Calculated properties

| formula | symmetry | case | measured | theory | remark | result |
|---|---|---|---|---|---|---|
| trigonal Fe1 Mn1 Ni1 Pd1(11-20) slab | P3m1, No. 156 | 7.7 Å slab | - | HSE06 | - | density of states within about 0.2 eV of the Fermi level 0.270 states/eV per atom; spin polarisation near the Fermi level 9.48 %; largest spin moment on one atom 4.016 μB |
| Au2BrI | Cmme | neutral I interstitial, 32-atom cell | - | HSE06+D3(BJ) | - | theoretical widest gap near the Fermi level 2.107 eV; theoretical gap between filled and empty levels 0.000 eV |
| cubic Al1 Cu4 Hf1 | F-43m, No. 216 | - | - | SCAN | - | density of states within about 0.4 eV of the Fermi level 0.404 states/eV per atom |
| orthorhombic ordered In0.5Al0.5P0.5Sb0.5 | P2221, No. 17 | substitutional As impurity at the Sb site, site fraction 1/8 | - | HSE06 | - | theoretical widest gap near the Fermi level 0.991 eV; theoretical gap between filled and empty levels 0.991 eV |
| zinc-blende InP | F-43m, No. 216 | substitutional Bi impurity at the In site, site fraction 1/16 | undoped InP (cubic, F-43m): band gap = 1.34 eV (293 K) | BLYP | - | theoretical widest gap near the Fermi level 0.385 eV; theoretical gap between filled and empty levels 0.385 eV |
| orthorhombic Ba1 Cu1 La1 S3 | Pnma, No. 62 | substitutional Pb impurity at the Cu site, site fraction 1/8 | - | PBEsol | - | substitution energy 2.81 eV |
| Ba3CaO4 | Pm-3m | - | - | LDA | - | formation energy -2.89 eV per atom |
| Y5ZrSb6 | C2/m | neutral Y vacancy (site 1 of 3), 36-atom cell, from the pure elements | - | r²SCAN | doubtful | formation energy 3.88 eV |